- Sc3GaO6 in R3, #146, at 8 GPa: PBE mean electron effective mass 1.94 electron masses
- SnGe6C in Pm: GFN1-xTB (tight binding) volume 22.1 Å³ per atom
- NbTeSe, isolated sheet: HSE06 (remark: doubtful: this k-mesh is coarse for a metal) work function 4.76 eV
- MoNbS4 in P-6m2, #187: rev-vdW-DF2 density of states within about 0.2 eV of the Fermi level 0.442 states/eV per atom
- CuAl in Pm-3m, on the lattice of RhAl: WC density of states within about 0.2 eV of the Fermi level 0.318 states/eV per atom, mean Fermi velocity 8.923 10⁵ m/s
- TaNbC2 in R-3m, #166, at 1.5 GPa: AM05 volume 11.0 Å³ per atom
- HfZrGe2O8 in Cm, #8: r2SCAN+D3(BJ)-ATM (remark: doubtful) mean electron effective mass 0.92 electron masses
- SrCaHf2O6 in I-42m, #121: optB86b-vdW calculated smallest direct gap 4.259 eV
- TlAlH4 in I4/mcm, +1.5% biaxial strain in the (001) plane: PBE lattice constant a 4.980 Å, lattice constant c 12.02 Å, density 5.246 g/cm³, mean distance to the nearest neighbour 1.920 Å, shortest distance from Al to its first shell of neighbours 1.717 Å, longest distance from Al to its first shell of neighbours 1.783 Å
- PdPt3Si4 in Pm, #6: revPBE volume 15.5 Å³ per atom
- PbSiO4 in F-43m, #216: PBE formation energy -1.43 eV per atom
- HfGeSiN4 in Pm, #6: PBEsol volume 12.7 Å³ per atom